Task: estimate the hybrid DFT (HSE06) result for Mg on Al's site next to a vacancy of Al in wurtzite AlN (space group P63mc) (charge -1, spin 3/2, about Cs symmetry, nucleus: N with 2 Al at 1.83 Å and 1 Mg at 2.02 Å, with the most spin).
Answer: ¹⁴N principal hyperfine coupling constant (smallest in magnitude) -1.52 MHz, ¹⁴N principal hyperfine coupling constant (middle by magnitude) -1.94 MHz, principal ¹⁴N hyperfine coupling constant of largest magnitude 33.7 MHz and core spin-polarisation contribution to the ¹⁴N Fermi contact term -12.0 MHz